DFT results

With MS1, we obtain for ordered Ba0.5Sr0.5Al (space group Cmcm, no. 63) (remark: doubtful: it includes the strain energy of another functional's geometry) an enthalpy of formation of -0.27 eV atom⁻¹.

Calculations on Al substituting for Ga (site 4 of 8) in Ga2AsSb (space group Cm) (1 in 24) with PET-OMat-S (machine-learned potential) yield a ΔE_sub of -0.05 eV.

With PET-OMat-S (machine-learned potential), we obtain for CuAu2 (space group P-62m, no. 189) a V/N of 16.0 Å³ per atom.

Calculations on Ge on the Ga site (next to 4 P) in Al4Ga3P6As (space group R3m, no. 160) (1 in 9) with DFT (PBEsol) (remark: doubtful) yield a total spin magnetic moment of the cell of 0.374 μ_B and a largest on-site spin moment of 0.050 μ_B.

With DFT-LDA, we obtain for Ru on the Fe site in Co3Fe (space group P-3m1, no. 164) (12.5% Ru) an average DOS within approximately ±0.4 eV of the Fermi level of 1.368 states/eV per atom, a degree of spin polarisation around E_F of -4.93 %, a total spin magnetic moment of the cell of 30.71 μ_B and a largest on-site spin moment of 1.498 μ_B.

With DFT (PBEsol), we obtain for the (010) facet of NaNiO2 (sodium nickel oxide) (space group Pmmn, no. 59) (4.5 Å film) an average DOS within approximately ±0.2 eV of the Fermi level of 0.702 states/eV per atom.

With hybrid DFT (HSE06), we obtain for Nb2TiGe (space group Cmcm, no. 63) a V/N of 16.5 Å³ per atom.

Calculations on the Cs2GeF2Cl4 (100) surface (space group I4/mmm, no. 139) (3.5 Å film) with hybrid DFT (HSE06) yield a valence band maximum below the vacuum level of 7.41 eV.